Calculated properties

compound  space group  system  method  remark  top zone-centre optical mode [cm-1]
LiCuHfBr<sub>6</sub>  R3  -  rVV10  without LO-TO splitting  240
MgZnS<sub>2</sub>  Pmc2<sub>1</sub>  -  r²SCAN  without LO-TO splitting  356
Ga<sub>7</sub>NAs<sub>6</sub>  I-4m2  -  GGA-PBEsol  without LO-TO splitting  401
HfAuLi2  F-43m  -  vdW-DF3-opt2  without LO-TO splitting  394
AlTaO<sub>4</sub>  Cmmm  -  r²SCAN  without LO-TO splitting  860
SiGeO4  Pnc2  -  r²SCAN  without LO-TO splitting  878
Cs<sub>2</sub>TeCl<sub>2</sub>Br<sub>4</sub>  I4/mmm  cell parameters taken from Rb<sub>2</sub>TeCl<sub>2</sub>Br<sub>4</sub>  PET-OMat-S (machine-learned potential)  without LO-TO splitting  242
HfNi<sub>2</sub>Si<sub>2</sub>  I4/mmm  -  GGA-PBEsol  without LO-TO splitting  520
CdHgSTe  Pmm2  +1.6% biaxial strain parallel to (001)  Stillinger-Weber (force field)  without LO-TO splitting  363
CuPtAl2  Cmmm  -  N12  without LO-TO splitting  345
TiMoSSe3  P3m1  -  rVV10  without LO-TO splitting  359
HfTeCl2  R3m  -  r²SCAN  without LO-TO splitting  335
HgCuSe<sub>2</sub>  P3m1  -  GGA-PBEsol  without LO-TO splitting  206
YGa<sub>4</sub>BN<sub>6</sub>  P3m1  -  GGA-PBEsol  without LO-TO splitting  1072
TiAg  Pmma  -1.2% biaxial strain parallel to (010)  r²SCAN  without LO-TO splitting  231
TePBr  P3m1  -  r2SCAN+D3(BJ)  without LO-TO splitting  340